Calculated properties

Formula & Space group & Method & Remark & Magnetic moment [μB per atom] \\
\hline
monoclinic Ba$_{2}$YAg$_{5}$S$_{6}$ & C2/m, monoclinic & DFT (r2SCAN) & - & 0.00 \\
Al$_{2}$GaInN$_{4}$ & P-4m2 & DFT (r2SCAN) & - & 0.00 \\
monoclinic Bi$_{2}$FeInO$_{6}$ & Pc, monoclinic & r2SCAN+U & - & 0.00 \\
triclinic Cs$_{2}$AgTaTe$_{4}$ & P$\bar{1}$, triclinic & r2SCAN+rVV10 & - & 0.00 \\
trigonal Mg$_{3}$HgS$_{4}$ & P$\bar{3}$m1, trigonal & DFT (r2SCAN) & - & 0.00 \\
RbPbTiTaS6 & P21/m & DFT (r2SCAN) & - & 0.00 \\
tetragonal Zr$_{2}$Nb$_{4}$In & P4/nmm, tetragonal & r2SCAN+rVV10 & - & 0.00 \\
BiCuTe2 & P3m1 & DFT (r2SCAN) & - & 0.00 \\
rhombohedral Sc$_{2}$Ga$_{5}$O$_{10}$ & R$\bar{3}$m, rhombohedral & DFT-PBEsol & - & 0.00 \\
trigonal CsNi$_{2}$CoO$_{6}$ & P$\bar{3}$1m, trigonal & r2SCAN+U & - & 0.00 \\
Tm3S4 & Cmmm & r2SCAN+rVV10 & 4f moments left out & 0.00 \\
Fe2Al2SiTe2 & R-3m & DFT (r2SCAN) & - & 0.00 \\
tetragonal Fe$_{2}$OsBe$_{2}$Si$_{3}$ & P4/mmm, tetragonal & DFT (r2SCAN) & the magnetic order is undecided & 0.00 \\
monoclinic Y$_{3}$Ta$_{2}$NbO$_{12}$ & C2/c, monoclinic & DFT (r2SCAN) & - & 0.00 \\
orthorhombic AlIr$_{5}$V$_{6}$O$_{24}$ & Imm2, orthorhombic & hybrid DFT (HSE06) & - & 0.00 \\
monoclinic molybdenum trioxide & Pc, monoclinic & r2SCAN+U & - & 0.00 \\
orthorhombic Ag$_{3}$Ru$_{4}$Te$_{8}$SBr & Pmn2$_{1}$, orthorhombic & r2SCAN+rVV10 & - & 0.00 \\
trigonal Sc$_{7}$B$_{10}$S$_{2}$ & P$\bar{3}$1m, trigonal & DFT (r2SCAN) & - & 0.00 \\
rhombohedral CdSb$_{2}$Se$_{2}$S$_{2}$ & R$\bar{3}$m, rhombohedral & r2SCAN+rVV10 & - & 0.00 \\
triclinic KIr$_{3}$Te$_{8}$ & P$\bar{1}$, triclinic & DFT (r2SCAN) & - & 0.00 \\
Mn2GeAs3 & Imm2 & DFT (r2SCAN) & - & 0.00 \\
monoclinic CaMnAlF$_{7}$ & P2/m, monoclinic & DFT-PBEsol & - & 0.00 \\
trigonal MgAl$_{4}$Ti$_{5}$N$_{10}$ & P3m1, trigonal & DFT (r2SCAN) & - & 0.00 \\
BaCa2O3 & P-3m1 & DFT (r2SCAN) & - & 0.00 \\
monoclinic LiBe$_{2}$BO$_{4}$ & Pc, monoclinic & DFT (r2SCAN) & - & 0.00 \\
hexagonal BaNb$_{6}$S$_{8}$ & P$\bar{6}$, hexagonal & DFT-PBEsol & - & 0.00 \\
tetragonal Be$_{2}$AlPN$_{4}$ & P$\bar{4}$m2, tetragonal & hybrid DFT (HSE06) & - & 0.00 \\
LiAl2O4H & P-3m1 & DFT (r2SCAN) & - & 0.00 \\
monoclinic Ta$_{4}$W$_{7}$O$_{31}$ & Cm, monoclinic & DFT (r2SCAN) & - & 0.00 \\
tetragonal Mg$_{6}$Rh$_{3}$Sn & P4/mmm, tetragonal & DFT-PBEsol & - & 0.00 \\
TaVO5 & Pnma & r2SCAN+U+rVV10 & - & 0.00 \\
CsTl3Sn4S6 & P21 & DFT (r2SCAN) & - & 0.00 \\